Computed values

When TiSiC₂ (P6₃mc, #186) (shear strain of +2.25% between the [11̄00] and [0001] directions) is calculated with GGA-PBE, the harmonic average of the effective mass of holes over crystal directions is 0.615 m_0, the strain energy Es is 1.007 meV/atom and the shear stress τ is 1.212 GPa. When Ni₂Cu₅ (C2/m, #12) (-1% (001) biaxial strain) is calculated with GGA-PBE, the volume per atom is 12 Å³ per atom. When Ga₃Al₂PAs₄ (R3m, #160) is calculated with MACE-MPA-0 (machine-learned potential), the E_form is -0.4 eV/atom. We ran SevenNet-l3i5 (machine-learned potential) on PdNiIn₂Sn₄ (P3̄m1, #164) and found that its shear modulus (VRH average) is 11.81 GPa, its aggregate Young's modulus Y (VRH) is 33.06 GPa, its elastic stiffness constant C11 is 64.32 GPa, its elastic stiffness constant C12 is 46.04 GPa, its elastic stiffness constant C13 is 47.08 GPa and its elastic stiffness constant C33 is 91.14 GPa. We ran GGA-PBE on beta-Si₃N₄ (P6₃/m, #176) (uniaxial strain ∥ [112̄0]: +4.5%) (remark: doubtful) and found that its strain energy Es is 20.92 meV/atom. We ran GGA-PBEsol on beta′-MoO₃ (under biaxial strain of +1% in the (001) plane, other dimensions fixed) and found that its strain energy Es is 0.758 meV/atom and its avg. in-plane stress (+ = tension) is 0.905 GPa. We ran TPSS on ε-Fe₃N (+2% (112̄0) biaxial strain) and found that its total magnetic moment per atom is 1.5 μ_B/atom. Experiment gives unstrained Fe3N (ε, P6322) a saturation moment per atom of 1.49 μB (298 K). When BaPbSn₂S₄ (C2/m, #12) (+1.5% (010) biaxial strain) is calculated with MACE-MPA-0 (machine-learned potential), the strain energy Es is 2.184 meV/atom and the avg. in-plane stress (+ = tension) is 0.805 GPa. We ran GGA-PBEsol on Fe₅Ni₃ (C222, #21) (-1% (001) biaxial strain) and found that its cell parameter a is 4.879 Å, its b-axis length is 7.104 Å, its length of lattice vector c is 4.980 Å, its density is 8.761 g/cm3, its average nearest-neighbor distance is 2.440 Å and its smallest first-neighbour distance of nickel is 2.440 Å. We ran GGA-PBEsol on Si₅GeSb₈ (Pm, #6) (uniaxial strain ∥ [100]: +1%) and found that its strain energy Es is 0.344 meV/atom and its σ (uniaxial, tension positive) is 0.349 GPa. We ran PBE+D3(BJ) on HfSTe (P3m1, #156) and found that its volume per atom is 25 Å³ per atom. When A-site-ordered BaLaMn₂O₆ ((001)-layered antiferromagnetic order) is calculated with DFT-LDA, the density of states within about 0.2 eV of the Fermi energy is 0.120 states/eV per atom and the maximum spin magnetic moment on a single atom is 2.709 μB.